Simulation summary

Calculations on ordered TaSe1.25S0.75 (Cm) with DFT (LDA) (remark: doubtful: it includes the strain energy of another functional's geometry) yield a ΔE_mix vs. R-3m TaSe2 and R-3m TaS2 of -0.461 meV/atom.
Calculations on ordered TaSe0.75S1.25 (Cm) with SevenNet-0 (machine-learned potential) (remark: doubtful: it includes the strain energy of another functional's geometry) yield a ΔE_mix vs. R-3m TaSe2 and R-3m TaS2 of 3.660 meV/atom.